Computed values

compound  symmetry  case  method  remark  result
cubic InSc3O  Pm-3m, No. 221  +0.5% uniaxial strain along [111]  DFT (r2SCAN)  -  a 4.447 Å; ρ 5.015 g/cm3; avg. NN distance rNN 2.407 Å; minimum first-shell distance around O 2.224 Å; longest center-to-vertex distance in the O coordination polyhedron 2.224 Å; average lateral strain -0.111 %
In3GaN3Sb  P3m1  +1.5% uniaxial strain along [0001], other dimensions held  r²SCAN+rVV10  -  N(E) within ~0.2 eV of EF 0.166 states/eV per atom; energy difference ΔE with respect to the unstrained lattice 0.619 meV/atom; uniaxial stress σ (positive in tension) 0.934 GPa
monoclinic Ga4In2Te5Se  Cm, No. 8  -  rev-vdW-DF2  -  E_f -0.34 eV atom⁻¹
monoclinic AlGa7As2Sb6  Pm, No. 6  -  DFT (PBEsol)  -  mean atomic volume 27.1 Å^3/atom
Cu4Al3  R3  -  optPBE-vdW  doubtful: it includes the strain energy of another functional's geometry  energy difference ΔE with respect to the Immm phase 30.31 meV/atom
triclinic C7H6N4Se3  P-1, No. 2  on the lattice of C7H6N4S3  HSE06+D3  -  avg. NN distance rNN 1.319 Å; average distance from the Se site to its first coordination shell 2.105 Å
trigonal CoCdCsH6  P312, No. 149  at 3 GPa  DFT (PBEsol)  doubtful  reciprocal of the direction-averaged inverse hole effective mass 7.801 mₑ
AuInTeSe  P4mm  -  SevenNet-0 (machine-learned potential)  without LO-TO splitting  ω_max(Γ) 162 cm⁻¹